Computed values

- SnTe3 (space group P4/nmm), started as P4/nmm: r2SCAN+rVV10 K_0 49 GPa
- cubic Sr2UMgO6 (space group Fm-3m, cubic): PBEsol K_0 120 GPa
- monoclinic Pt3PdGe4 (space group Pm, monoclinic), in the unit cell of Pt3NiGe4: r²SCAN K_0 191 GPa
- triclinic Ag2BiGaSe4 (space group P-1, triclinic), ordered, space group P-1: PET-MAD-S 1.6 (machine-learned potential) K_0 37 GPa
- orthorhombic Mn6FeCo5 (space group Immm, orthorhombic): MACE-MPA-0 (machine-learned potential) K_0 169 GPa
- monoclinic C5H4Cl2OS2 (space group C2/c, monoclinic): HSE06+D3(BJ) K_0 11 GPa
- Ba2Ir2Al7Sn (space group P2/m): PBEsol K_0 65 GPa
- HfTaGe (space group I4/mmm): r²SCAN K_0 167 GPa
- rhombohedral CuInSTe (space group R3m, rhombohedral): HSE06 K_0 56 GPa
- Pt4AgPdGe2 (space group Cm): PET-OMAD-S (machine-learned potential) K_0 175 GPa
- hexagonal MgZrTe2 (space group P63/mmc, hexagonal): r²SCAN K_0 69 GPa
- CuAgP2N4 (space group I-4): PBEsol K_0 207 GPa
- SnSi5 (space group R32), on the lattice of GeSi5: PBEsol K_0 105 GPa
- rhombohedral SrPbF6 (strontium hexafluoroplumbate) (space group R-3, rhombohedral): PET-MAD-S 1.6 (machine-learned potential) K_0 49 GPa
- orthorhombic SrCaTiO4 (space group Cmcm, orthorhombic), in the unit cell of SrCaGeO4: MACE-MPA-0 (machine-learned potential) K_0 165 GPa
- Heusler Co2FeGe (space group Fm-3m): LDA K_0 230 GPa
- SrNbSb2 (space group R-3m): PET-OMAD-S (machine-learned potential) K_0 65 GPa
- rhombohedral LaAsO3 (space group R3m, rhombohedral): LDA (remark: doubtful: it relaxed to a cell whose proportions differ from the given one's by over 8%) K_0 48 GPa
- rhombohedral Rh2CoRuAl4 (space group R-3m, rhombohedral): PET-OMat-S (machine-learned potential) K_0 188 GPa
- orthorhombic Mg2BeS2Te (space group Cmc21, orthorhombic): PET-OMat-S (machine-learned potential) K_0 55 GPa
- LaTiNbO6 (space group P-31c): r²SCAN K_0 148 GPa
- hexagonal HfPdNiAl (space group P63mc, hexagonal): SevenNet-0 (machine-learned potential) K_0 154 GPa
- monoclinic Sc4FeSeS2 (space group P2/m, monoclinic): PBEsol K_0 90 GPa
- TiMnPd6 (space group P4/mmm), at 10 GPa: SevenNet-l3i5 (machine-learned potential) K_0 218 GPa
- HfCuSn (space group P63/mmc): PET-OMat-S (machine-learned potential) K_0 110 GPa
- tetragonal Pd6AuAg (space group P4/mmm, tetragonal), in the unit cell of Pd6AuCu: PET-MAD-S 1.6 (machine-learned potential) K_0 187 GPa
- BaAu2 (space group P6/mmm): LDA K_0 60 GPa
- orthorhombic Co3PtCu3 (space group Imm2, orthorhombic): EAM (force field) K_0 165 GPa
- cubic HfZrRuCo (space group F-43m, cubic): HSE06 K_0 166 GPa
- tetragonal ordered Mg0.5Zn0.5Se (space group I-42d, tetragonal): SevenNet-0 (machine-learned potential) K_0 51 GPa
- trigonal Ti3TaMg2C2 (space group P3m1, trigonal): r²SCAN K_0 110 GPa
- tetragonal HfRh4Cu2Si (space group P4/mmm, tetragonal): PBEsol K_0 228 GPa